crystal	symmetry	system	theory	formation energy per atom [eV/atom]
Zn2GaSbSe2	Imm2	-	r²SCAN	-0.6
MoSi12As6	R-3	no spin	r²SCAN	0.2
orthorhombic ZnSiAsP	I212121	-	r²SCAN	-0.3
GaVO4	C2221	-	r2SCAN+U	-2.2
triclinic CuAu3O6	P1	-	r²SCAN	-0.2
monoclinic Pd19Pt2Au6O30	C2/m	-	r²SCAN	-0.5
tetragonal Pd4Au3In	I4/mmm	-	r²SCAN	-0.3
In2SnTe3	P-3m1	-	r2SCAN+rVV10	-0.3
orthorhombic TaO(AsO4)	Pnma	-	HSE	-2.1
hexagonal LaTaSi2N4S	P-6c2	-	r²SCAN	-1.4
tetragonal Cu3TaTe4	I-4c2	-	r²SCAN	-0.3
rhombohedral Ba2La2MgTi3O12	R-3	-	r²SCAN	-3.5